α-quartz SiO2(0001) with 9.7 geminal silanols per nm² after 6.3 OH per nm² were exchanged for Cl, one impact of a neutral 50 eV Ar atom, along the normal, aimed 0.1 Å from the highest Si atom, closest distance of the line 1.97 Å to Cl 2.7 Å above the top and 1.32 Å to H 1.7 Å above the top, with the slab at 0 K, depths taken from the host's highest atom, positive beneath, negative above / r2SCAN molecular dynamics (remark: the total energy wasn't well conserved; one trajectory, not a mean) / lattice kinetic energy of the slab at time 26.5 fs 2.42 eV / lattice kinetic energy of the slab at time 30.9 fs 2.85 eV / lattice kinetic energy of the slab at time 39.8 fs 16.05 eV / lattice kinetic energy of the slab at time 87.7 fs 19.84 eV / lattice kinetic energy of the slab at time 209 fs 15.26 eV / lattice kinetic energy of the slab at time 331 fs 13.92 eV
monolayer of WS2, one impact of a neutral 25 eV Ar atom, incident along the normal, aimed at a point 0.1 Å from the middle of the widest gap between the top atoms, on a line that passes 1.73 Å from S at the top and 1.87 Å from S at the top, slab at 0 K, depths below the host's highest atom, negative above it / r2SCAN molecular dynamics (remark: one trajectory, not a mean) / lattice kinetic energy of the slab at time 1.2 fs 0.00 eV / lattice kinetic energy of the slab at time 7.1 fs 0.00 eV / lattice kinetic energy of the slab at time 13.1 fs 0.01 eV / lattice kinetic energy of the slab at time 19.3 fs 0.21 eV / lattice kinetic energy of the slab at time 26.5 fs 1.67 eV / lattice kinetic energy of the slab at time 39.7 fs 3.88 eV
monolayer hexagonal BN (h-BN), freestanding, one impact of a neutral 35 eV Ar atom, 0° incidence (along the normal), aimed 0.1 Å from the top B atom, passing a top B at 0.10 Å and a top N at 1.38 Å, slab temperature 0 K, depths from the uppermost host atom, positive into the slab / r2SCAN molecular dynamics (remark: one trajectory, not a mean) / lattice kinetic energy of the slab at time 1 fs 0.00 eV / lattice kinetic energy of the slab at time 6 fs 0.00 eV / lattice kinetic energy of the slab at time 11 fs 0.01 eV / lattice kinetic energy of the slab at time 16.3 fs 0.46 eV / lattice kinetic energy of the slab at time 21.1 fs 6.99 eV / lattice kinetic energy of the slab at time 24.5 fs 15.47 eV
Si(100)-(2×1) surface with all dimers doubly occupied by Br (one per dimer atom), one impact of a neutral 50 eV Ar atom, 0° incidence, line of flight 0.93 Å from Br located 2.1 Å above the top and 0.70 Å from Si located at the top, surface temperature 0 K, depths relative to the host's highest atom, below positive / r2SCAN molecular dynamics (remark: one trajectory, not a mean) / lattice kinetic energy of the slab at time 0.8 fs 0.00 eV / lattice kinetic energy of the slab at time 5 fs 0.00 eV / lattice kinetic energy of the slab at time 9.2 fs 0.00 eV / lattice kinetic energy of the slab at time 13.5 fs 0.07 eV / lattice kinetic energy of the slab at time 18.2 fs 1.70 eV / lattice kinetic energy of the slab at time 20.4 fs 5.10 eV
clean Ru(0001), one impact of a neutral 50 eV Ar atom, incidence ⊥ surface, top-layer Ru 0.77 Å off the incident axis, another Ru 1.30 Å off it at depth 2.0 Å, slab T = 0 K, depth from the top host atom (+ below, − above) / r2SCAN molecular dynamics (remark: one trajectory, not a mean) / lattice kinetic energy of the slab at time 24.4 fs 14.07 eV / lattice kinetic energy of the slab at time 31.5 fs 18.48 eV / lattice kinetic energy of the slab at time 48.6 fs 21.36 eV / lattice kinetic energy of the slab at time 63.4 fs 15.44 eV / lattice kinetic energy of the slab at time 70.6 fs 15.31 eV / lattice kinetic energy of the slab at time 85 fs 14.36 eV
clean W(110), one impact of a neutral 25 eV Xe atom, incidence ⊥ surface, top-layer W 0.87 Å off the incident axis, another W 0.84 Å off it at depth 2.1 Å, slab T = 0 K, depth from the top host atom (+ below, − above) / r2SCAN molecular dynamics (remark: one trajectory, not a mean) / lattice kinetic energy of the slab at time 273.8 fs 7.99 eV / lattice kinetic energy of the slab at time 399.8 fs 4.02 eV
clean Cu(111), one impact of a neutral 5 eV F atom, 0° off-normal, 0 K slab, initial line of flight 0.71 and 1.90 Å from two Cu atoms of the top layer, depth z positive into the slab from the outermost host atom / r2SCAN molecular dynamics (remark: the total energy wasn't well conserved; one trajectory, not a mean) / lattice kinetic energy of the slab at time 1.1 fs 0.00 eV / lattice kinetic energy of the slab at time 8.3 fs 0.01 eV / lattice kinetic energy of the slab at time 15.1 fs 0.01 eV / lattice kinetic energy of the slab at time 21 fs 0.90 eV / lattice kinetic energy of the slab at time 25.5 fs 3.23 eV / lattice kinetic energy of the slab at time 35 fs 3.46 eV
bare MgO(100), one impact of a neutral 15 eV Ar atom, incident along the normal, aimed at a point 0.1 Å from the middle of the widest gap between the top atoms, on a line that passes 1.40 Å from O at the top and 1.45 Å from Mg at the top, slab at 0 K, depths below the host's highest atom, negative above it / r2SCAN molecular dynamics (remark: the total energy wasn't well conserved; one trajectory, not a mean) / lattice kinetic energy of the slab at time 1.3 fs 0.00 eV / lattice kinetic energy of the slab at time 8.9 fs 0.00 eV / lattice kinetic energy of the slab at time 16.6 fs 0.00 eV / lattice kinetic energy of the slab at time 24.4 fs 0.06 eV / lattice kinetic energy of the slab at time 33.3 fs 1.30 eV / lattice kinetic energy of the slab at time 35.6 fs 2.19 eV
reconstructed F-terminated a-Al2O3 surface, one impact of a neutral 25 eV Ar atom, target at 0 K, bombarded at normal incidence, line of incidence 0.41 Å from Al (1.6 Å below the surface) and 1.94 Å from O (0.8 Å below), depth zero at the highest host atom, negative on the vacuum side / r2SCAN molecular dynamics (remark: one trajectory, not a mean; a learned potential made the glass) / lattice kinetic energy of the slab at time 1.2 fs 0.00 eV / lattice kinetic energy of the slab at time 7.1 fs 0.00 eV / lattice kinetic energy of the slab at time 13 fs 0.01 eV / lattice kinetic energy of the slab at time 19 fs 0.18 eV / lattice kinetic energy of the slab at time 25.4 fs 3.65 eV / lattice kinetic energy of the slab at time 28.3 fs 8.74 eV
(2×1)-reconstructed Si0.5Ge0.5(100) surface with every dimer atom capped by a single Cl, one impact of a neutral 50 eV Ar atom, along the surface normal, aimed 0.1 Å off the outermost atom (Cl), line of flight 0.10 Å from Cl located 2.0 Å above the top and 0.75 Å from Ge at the top, substrate at 0 K, depths positive below the host's highest atom, negative above / r2SCAN molecular dynamics (remark: one trajectory, not a mean) / lattice kinetic energy of the slab at time 46.7 fs 43.27 eV / lattice kinetic energy of the slab at time 71 fs 30.17 eV / lattice kinetic energy of the slab at time 94.2 fs 30.00 eV / lattice kinetic energy of the slab at time 117.7 fs 19.55 eV / lattice kinetic energy of the slab at time 141 fs 16.62 eV / lattice kinetic energy of the slab at time 183 fs 10.34 eV
surface-chlorinated monoclinic HfO2(-111), Cl coverage 2.3 terminal + 6.9 bridging per nm², one impact of a neutral 15 eV Ar atom, incident along the normal, aimed at a point 0.1 Å from the highest Hf atom, on a line that passes 0.10 Å from Hf at the top and 1.27 Å from O 1.5 Å below the top, slab at 0 K, depths below the host's highest atom, negative above it / r2SCAN molecular dynamics (remark: one trajectory, not a mean) / lattice kinetic energy of the slab at time 1.3 fs 0.00 eV / lattice kinetic energy of the slab at time 8.9 fs 0.00 eV / lattice kinetic energy of the slab at time 16.6 fs 0.01 eV / lattice kinetic energy of the slab at time 24.3 fs 0.14 eV / lattice kinetic energy of the slab at time 34.3 fs 1.42 eV / lattice kinetic energy of the slab at time 44.2 fs 3.90 eV
Ge(100)-(2×1) surface with all dimers doubly occupied by Cl (one per dimer atom), one impact of a neutral 25 eV Ar atom, θi = 0°, b = 0.71 Å from Ge at −2.6 Å and 1.29 Å from Ge at −4.0 Å relative to the top, T_slab = 0 K, depth positive below the host's top atom and negative above / r2SCAN molecular dynamics (remark: one trajectory, not a mean) / lattice kinetic energy of the slab at time 270.4 fs 6.67 eV / lattice kinetic energy of the slab at time 480.4 fs 7.02 eV